compound & space group & method & result \\
\hline
CaSeO$_4$ & I4$_1$/a & optB86b-vdW & net spin moment 0.00 μ_B/atom \\
CdThSe$_3$ & Cmcm & r²SCAN+rVV10 & E$_f$ -1.49 eV atom⁻¹ \\
Heusler LuAu$_2$In & - & anisotropic Eliashberg theory in PBEsol & superconducting transition temperature from anisotropic Eliashberg theory 1.2 K \\
LiGe2As3 & Cmc21 & r²SCAN+rVV10 & ρ$_{calc}$ 4.57 g/cm³; formation energy with respect to competing phases 41 meV atom⁻¹; cohesive energy 3.34 eV atom⁻¹ \\